DFT results

Q: What does DFT-HSE06 give for a pair made of a C substitutional on Si and a Mg substitutional on Si in beta-Si₃N₄ (charge -1, spin 1/2, about C1 symmetry, nucleus: Si with 4 N at 1.70 to 1.75 Å, 1.7 Å from the atom with the most spin) (remark: the isotropic part lacks core polarization)?
A: The ²⁹Si Fermi contact term is 27.1 MHz and the anisotropic HF interaction constant b for ²⁹Si (defined by A∥ = a + 2b) is -0.96 MHz.

Q: What does DFT-HSE06 give for a Co substitutional on Si in 3C-SiC (3C polytype, charge -2, spin 3/2, about Td symmetry, nucleus: Si with 4 C at 1.82 to 1.90 Å, 3.07 Å from the atom with the most spin, mean of 12 alike) (remark: the isotropic part lacks core polarization)?
A: The ²⁹Si Fermi contact term is -2.22 MHz and the anisotropic HF interaction constant b for ²⁹Si (defined by A∥ = a + 2b) is -0.34 MHz.

Q: What does DD-PBE0 on HSE06 geometries give for a pair made of a substitutional Au atom and a substitutional Ge atom in diamond cubic Si (charge +1, spin 1, about Cs symmetry, nucleus: Si with 3 Si at 2.34 to 2.36 Å and 1 Au at 2.43 Å, 2.43 Å from the atom with the most spin) (remark: the ground state is unsure; the isotropic part lacks core polarization)?
A: The ²⁹Si Fermi contact term is -37.6 MHz and the anisotropic HF interaction constant b for ²⁹Si (defined by A∥ = a + 2b) is -14.9 MHz.

Task: estimate the PBEsol on HSE06 geometries result for a pair made of a F substitutional on O and an interstitial H atom in zircon-type HfSiO₄ (charge +1, spin 1/2, about C1 symmetry, nucleus: Si with 3 O at 1.60 to 1.61 Å and 1 F at 1.70 Å, 1.98 Å from the atom with the most spin) (remark: this charge is never the stable one; the isotropic part lacks core polarization).
Answer: ²⁹Si Fermi contact term 7.59 MHz and anisotropic HF interaction constant b for ²⁹Si (defined by A∥ = a + 2b) -3.99 MHz

Q: What does PBEsol on HSE06 geometries give for a Hg substitutional on Si in zinc-blende SiGe (an ordered alloy, charge +1, spin 3/2, about Td symmetry, nucleus: Si with 4 Ge at 2.40 Å, 6.8 Å from the atom with the most spin, mean of 12 alike, the lower in isotropic coupling's size of 2 such) (remark: the ground state is unsure; probably depends on the cell's size; sensitive to the k-mesh; the isotropic part lacks core polarization)?
A: The ²⁹Si Fermi contact term is 0.17 MHz and the anisotropic HF interaction constant b for ²⁹Si (defined by A∥ = a + 2b) is -0.17 MHz.

Q: What does DFT-HSE06 give for Al on Si's site next to interstitial Na in alpha-quartz SiO2 (space group P3221) (charge -1, spin 1/2, about C1 symmetry, nucleus: Si with 4 O at 1.65 to 1.78 Å, with the most spin) (remark: this charge is never the stable one; the isotropic part lacks core polarization)?
A: The ²⁹Si Fermi contact term is -1055 MHz and the anisotropic HF interaction constant b for ²⁹Si (defined by A∥ = a + 2b) is -42.1 MHz.

Task: estimate the DFT-HSE06 result for a pair made of an O monovacancy and a Si monovacancy in zircon (ZrSiO₄) (charge -1, spin 1/2, about C1 symmetry, nucleus: Si with 4 O at 1.62 to 1.63 Å, 3.74 Å from the atom with the most spin) (remark: this charge is never the stable one; the isotropic part lacks core polarization).
Answer: ²⁹Si Fermi contact term -24.5 MHz and anisotropic HF interaction constant b for ²⁹Si (defined by A∥ = a + 2b) -2.76 MHz